When SrZn6Pd7F42 (space group R-3) is calculated with r2SCAN0, the calculated VBM–CBM gap is 5.23 eV.